Formula	Theory	Remark	Result
MgGeP$_{2}$(001) with a Sb$_{2}$S$_{3}$(100) overlayer	r2SCAN+rVV10 with HSE06 band edges	-	valence band lineup (Sb$_{2}$S$_{3}$ measured from MgGeP$_{2}$) -0.240 eV; conduction band lineup (Sb$_{2}$S$_{3}$ measured from MgGeP$_{2}$) -0.540 eV
ThOSe(001) with a ZrSiO$_{4}$(110) overlayer	r2SCAN+rVV10 with HSE06 band edges	-	valence band lineup (ZrSiO$_{4}$ measured from ThOSe) -3.18 eV; conduction band lineup (ZrSiO$_{4}$ measured from ThOSe) 2.00 eV
ZrOS(100) with an orthorhombic BaTiO$_{3}$(100) overlayer, fit 2	r2SCAN+rVV10 with HSE06 band edges	-	valence band lineup (BaTiO$_{3}$ measured from ZrOS) -1.61 eV; conduction band lineup (BaTiO$_{3}$ measured from ZrOS) -1.58 eV
Ia-3 Pr2O3(110) on Fd-3m Ge(110)	r2SCAN+rVV10 with HSE06 band edges	4f levels left out	valence band lineup (Pr$_{2}$O$_{3}$ measured from Ge) -3.63 eV; conduction band lineup (Pr$_{2}$O$_{3}$ measured from Ge) 0.747 eV